Computed values

r²SCAN run on SrMgO4 (C2, monoclinic), +1% biaxial strain parallel to (100) finished: hole effective mass (harmonic mean over directions) = 1.813 m_0, median optical transition energy = 10.09 eV, E_strain = 1.224 meV per atom, average in-plane normal stress (+ tensile, − compressive) = 1.923 GPa
GGA-PBEsol run on lanthanum ferrite (Imma, orthorhombic), (001) plane strained biaxially by +1.6%, remaining dimensions unchanged finished: DOS within ~0.2 eV of E_F = 0.558 states/eV per atom, spin polarization near E_F = -60.56 %, maximum local spin moment = 2.588 μB [experiment: unstrained LaFeO3 (Pnma): ordered moment 4.6 μB (for Fe)]
B1WC run on Ge2SeTe (Pmn21), +1.2% biaxial strain in the (010) plane finished: theoretical VBM–CBM gap = 1.20 eV
MS-B86bl run on Ag4SeF2 (P2/m, monoclinic) (remark: doubtful: it includes the strain energy of another functional's geometry) finished: formation energy per atom = -0.46 eV atom⁻¹
GGA-PBEsol run on CaAu4P2 (R-3m, rhombohedral) finished: DOS within ~0.2 eV of E_F = 0.199 states/eV per atom
GGA-PBEsol run on Ti3Fe2Pd (P4/mmm, tetragonal), (001) plane strained biaxially by +3%, remaining dimensions unchanged finished: DOS within ~0.2 eV of E_F = 0.832 states/eV per atom, E_strain = 28.61 meV per atom, average in-plane normal stress (+ tensile, − compressive) = 10.96 GPa
r²SCAN run on Fe5Sn (P-3m1, trigonal), -4.5% biaxial strain parallel to (0001) finished: DOS within ~0.2 eV of E_F = 0.582 states/eV per atom, spin polarization near E_F = -35.87 %, maximum local spin moment = 2.789 μB, E_strain = 62.00 meV per atom, average in-plane normal stress (+ tensile, − compressive) = -16.95 GPa
HSE run on Sn2SeTe (Cm), +1% uniaxial strain along [100] finished: theoretical VBM–CBM gap = 0.63 eV
BEEF-vdW run on MgZn6Se5Te2 (R3m, rhombohedral), -1.6% biaxial strain parallel to (0001) finished: theoretical min. direct gap = 0.299 eV
r²SCAN run on Ba2Cu6In (P-3m1), on the lattice of Ba2Ag6In finished: DOS within ~0.2 eV of E_F = 0.530 states/eV per atom
HSE12s run on TlSb2Se (P-1, triclinic) finished: theoretical VBM–CBM gap = 0.00 eV
GGA-PBEsol run on Zn3InAlSe6 (R3) (remark: without LO-TO splitting) finished: highest optical phonon frequency at Γ = 354 cm^-1
WC run on Ca4SiGeO8 (Cmmm) (remark: doubtful: it includes the strain energy of another functional's geometry) finished: formation energy per atom = -2.77 eV atom⁻¹
BLYP run on CrFe3 (P4/mmm, tetragonal) (remark: doubtful) finished: volume per atom = 12.0 Å^3/atom
r²SCAN run on ScInGe (Cmcm, orthorhombic) finished: softest optical mode frequency at q = 0 (negative if unstable) = 50.81 cm^-1
TASK run on ordered In0.1Ga0.1Al0.8As0.4P0.6 (Pm, monoclinic), +0.75% biaxial strain parallel to (001) (remark: doubtful) finished: electron effective mass = 0.33 m_0
EAM (force field) run on TiPtAu7 (Imm2, orthorhombic) (remark: doubtful: it relaxed to a cell whose proportions differ from the given one's by over 8%) finished: volume per atom = 17.0 Å^3/atom
GGA-PBEsol run on Hf3Mo4N7 (C2/m, monoclinic) finished: volume per atom = 10.6 Å^3/atom
GGA-PBEsol run on Mg6SSe4Te (P3m1, trigonal) finished: formation energy per atom = -1.17 eV atom⁻¹
LDA run on Au4SnSb (P4mm, tetragonal) finished: theoretical VBM–CBM gap = 0.00 eV
r²SCAN run on CaTaNO2 (P4mm, tetragonal) finished: volume per atom = 13.4 Å^3/atom
LDA run on GdLiS2 (R-3m) finished: magnetization M = 1.75 μB per atom
GGA-PBEsol run on diiron silicide (P4/mmm, tetragonal), ISPIN = 1 finished: volume per atom = 10.2 Å^3/atom
MACE-MPA-0 (machine-learned potential) run on Mn6B2Si (Immm) finished: bulk modulus B_0 = 180 GPa